Computed values

r2SCAN+rVV10//rev-vdW-DF2 gives the dissociation of adsorbed HN(CH3)2 into adsorbed CH3NHCH2 and H on the Al/Co-terminated CoAl(110) surface (remark: not checked against measurements; the slab's lower magnetic state isn't used) a reaction energy (each species adsorbed separately) of -0.42 eV. r2SCAN+rVV10 gives the reaction Ge (adatom) + Si (top layer) → Ge (top layer) + Si (adatom) (an adatom's exchange into the top layer) on 2×1-reconstructed clean Si(001) (A = 2.36 nm² per surface cell) (remark: not checked against measurements; a bare dimer is flat rather than buckled in some state) a reaction energy of 0.64 eV and a reaction energy (to the product, at the best site found) of 0.29 eV. optB88-vdW//rev-vdW-DF2 predicts that RuCl(ads) → Ru(ads) + Cl(ads) on O-covered Ru(0001) (11.8 O atoms/nm²) (in-plane cell area 1.02 nm²) (remark: this method puts whole depositions too far uphill) has a reaction energy (each species adsorbed separately) of 0.61 eV. optB88-vdW//rev-vdW-DF2 gives decomposition of adsorbed CHCO to adsorbed CH and adsorbed CO on the Rh(211) surface (remark: not checked against measurements) a reaction energy (each species adsorbed separately) of -0.80 eV. rev-vdW-DF2 predicts that the reaction CHCHCHCHCHC* → CHCHCCHCHC* + H* on Co(0001) (remark: not checked against measurements) has a reaction energy (each species adsorbed separately) of 0.05 eV. ωB97M-V//r2SCAN+rVV10 with a CCSD(T) cluster correction predicts that the reaction O-H* + (O)2ZrCl2* → (O)3ZrCl* + HCl (later ligand exchange; following O-H* + ZrCl4 → O-ZrCl3* + HCl and then O-H* + O-ZrCl3* → (O)2ZrCl2* + HCl; the grafted Zr is bonded to two O and one OH of the surface) on OH-covered a-SiO2 with 4.1 OH nm⁻² (A = 1.45 nm² per surface cell) (remark: not checked against measurements; one patch of a glass that a learned potential made) has a reaction energy (to the separated products) of 1.22 eV, a reaction energy (to the adsorbed products, before desorption) of 0.71 eV and a desorption energy of the gaseous product of 0.51 eV. PBE0-D3(BJ) on r2SCAN+rVV10 geometries gives the reaction Si-N + H2O → Si-OH + H-N of one molecule with one Si-N bond in amorphous SiBCN with 8% H (modelled as Si28B24N54C8H10) (at one 1.74 Å bond picked as typical, with the attacked Si bonded to 4 N, and the leaving N to 1 B and 2 Si at angles of 116° and 121° to the bond) (remark: the same calculation in r2SCAN+rVV10 missed its lab check on reaction energies; the glass is a bond-switching model; other bonds change too; this glass's gap and easiest reactions may be those of defects; the attacked bond doesn't fully break) a reaction energy (from the free gas and the empty glass, negative if favourable) of 0.59 eV. r2SCAN+rVV10//rev-vdW-DF2 predicts that *CH3CHO → *CH2CHO + *H over Cu(111) (remark: not checked against measurements) has a reaction energy (each species adsorbed separately) of -0.18 eV.